Computed values

DD-PBE0 on HSE06 geometries predicts that the Si_Hf–Mg_Hf center in monoclinic hafnium oxide (charge -1, spin 1/2, about C1 symmetry, nucleus: O with 1 O at 2.08 Å and 3 Hf at 2.09 to 2.15 Å, 2.08 Å from the atom with the most spin) (remark: this charge is never the stable one) has an a_iso(¹⁷O) of -76.5 MHz, an electron–nuclear dipolar coupling constant T for ¹⁷O (A∥ = A_iso + 2T) of -73.0 MHz, a nuclear quadrupole coupling constant of ¹⁷O of -5.72 MHz and an integrated spin magnetization in the atom's Voronoi volume of 0.438 electrons.